Within DFT-PBEsol, the band of the torsion of OH bonded to Hf (mixed with the Hf-O stretch of OH bonded to Hf; one mode per cell) at the reacting site before the step OH* + aniline → NHPh* + H2O on OH-covered monoclinic HfO<sub>2</sub>(-111) (2.3 terminal OH nm⁻², 2.3 bridging OH nm⁻²) (1.3 nm² supercell) (remark: such values missed their lab check in r2SCAN+rVV10) is found to have a harm. freq. of 537 1/cm.